α-Al2O3 (R-3c), C on Al's site next to Zr on Al's site, charge -1, spin 1/2, about C1 symmetry, nucleus: Al with 6 O at 1.81 to 2.04 Å, 3.13 Å from the atom with the most spin by HSE06 (remark: this charge is never the stable one; the isotropic part lacks core polarization) → ²⁷Al isotropic hyperfine coupling constant 17.7 MHz, ²⁷Al dipolar hyperfine coupling b (A_∥ = a_iso + 2b) 1.75 MHz
w-aluminum nitride, ruthenium dopant on an aluminum site, charge 0, spin 1/2, about C1 symmetry, nucleus: Al with 4 N at 1.88 to 1.90 Å, 3.13 Å from the atom with the most spin by HSE06 (remark: the isotropic part lacks core polarization) → ²⁷Al isotropic hyperfine coupling constant 8.41 MHz, ²⁷Al dipolar hyperfine coupling b (A_∥ = a_iso + 2b) 0.85 MHz